DFT results

the Mn-Fe compound Mn7Fe3 (space group P21, monoclinic) was studied in r²SCAN, where its plasma frequency equals 1.47 eV, its rms Fermi velocity equals 1.26 ×10⁵ m/s, its resistivity times mean free path equals 33.6 ×10⁻¹⁶ Ω m², its lowest plasma frequency equals 1.32 eV, its highest plasma frequency equals 1.61 eV and its resistivity times mean free path along best axis equals 27.9 ×10⁻¹⁶ Ω m².